According to r2SCAN+rVV10//rev-vdW-DF2, CH3O* dissociation to HCHO* + H* on Si-terminated PtSi(011) (cell axes ordered b < a < c) (remark: not checked against measurements) has a reaction energy (each species adsorbed separately) of 0.03 eV.
At the RPBE//rev-vdW-DF2 level, O-precovered Mo(110) (10.7 × 10¹⁴ O cm⁻²): H2* → 2 H* (surface cell area 1.12 nm²) (remark: not checked against measurements; the layer rearranges into a lower form than its reference; the layer has a lower arrangement that the search missed) shows a reaction energy (each species adsorbed separately) of -0.63 eV.
According to rev-vdW-DF2, the surface reaction CCHCH2CCCH2CHC(ads) + O(ads) → CCHCH2CCCHCHC(ads) + OH(ads) on Rh(211) (remark: not checked against measurements) has a reaction energy (each species adsorbed separately) of -0.63 eV.
At the r2SCAN+rVV10//rev-vdW-DF2 level, Al(C2H5)2(CH3)* → Al(C2H5)2* + CH3* on Al-terminated Al3Ti(110) (remark: this method puts whole depositions too far uphill) shows a reaction energy (each species adsorbed separately) of 0.02 eV.
At the r2SCAN+rVV10//rev-vdW-DF2 level, C2H4(a) → CH2CH(a) + H(a) on the Si-terminated (10-12) face of TaSi2 (remark: not checked against measurements) shows a reaction energy (each species adsorbed separately) of -0.19 eV.
According to rev-vdW-DF2, the step RuHCl(CO)3* + H* → RuCl(CO)3* + H2* on RuAl(100) with Al termination (remark: this method puts whole depositions too far uphill) has a reaction energy (each species adsorbed separately) of 0.26 eV.
According to rev-vdW-DF2, the reaction CH3NCH* → CH3NC* + H* on Sc/Si-terminated ScSi(010) (axes c < a < b) (remark: not checked against measurements) has a reaction energy (each species adsorbed separately) of -0.01 eV.
According to HSE06-D3(BJ)//r2SCAN+rVV10, the reaction O-H* + RuCp2 → O-Ru(C5H5)* + CpH (RuCp2 = bis(cyclopentadienyl)ruthenium) on a-TiO2 (4.1 OH/nm²) (1.46 nm² supercell) (remark: not checked against measurements; one patch of a glass that a learned potential made) has a reaction energy (from the separated reactants to the adsorbed products) of 0.56 eV, a reaction energy (from the separated reactants to the separated products) of 0.89 eV and a desorption energy of the gaseous product of 0.33 eV.
According to optB88-vdW//rev-vdW-DF2, the reaction AlH2(iPr-amd)* → AlH(iPr-amd)* + H* on Al/Co-terminated CoAl(110) (iPr-amd: N,N'-diisopropylacetamidinate) (remark: this method puts whole depositions too far uphill) has a reaction energy (each species adsorbed separately) of -0.04 eV.
At the rev-vdW-DF2 level, the fragmentation of surface-bound MoO(NH2)(OH) into surface-bound MoO(NH2) and OH on the (001) face of beta-Mo2N terminated by molybdenum and nitrogen (remark: this method puts whole depositions too far uphill) shows a reaction energy (each species adsorbed separately) of 0.05 eV.
At the r2SCAN+rVV10//rev-vdW-DF2 level, the bimolecular surface step from Al(N(CH3)2)2* + TaI5* to Al(N(CH3)2)2I* + TaI4* on Al3Ta(110) terminated by Al atoms (remark: this method puts whole depositions too far uphill) shows a reaction energy (each species adsorbed separately) of -1.79 eV.
According to RPBE//rev-vdW-DF2, MoO2Cl2(a) → MoOCl2(a) + O(a) on the Si-terminated (110) face of Mo3Si (remark: this method puts whole depositions too far uphill) has a reaction energy (each species adsorbed separately) of -0.20 eV.